MnAgZnIn (P4mm) was studied in AM05 (remark: doubtful), where its near-Fermi-level density of states (DOS, window half-width ≈ 0.2 eV) equals 0.512 states/eV per atom and its spin polarization near the Fermi level equals -24.82 %.
Within PBEsol, MnAg2SnTe4 (I-42m, #121) is found to have a near-Fermi-level density of states (DOS, window half-width ≈ 0.2 eV) of 0.291 states/eV per atom, a spin polarization near the Fermi level of 4.65 % and a highest spin moment of any atom of 4.027 Bohr magnetons.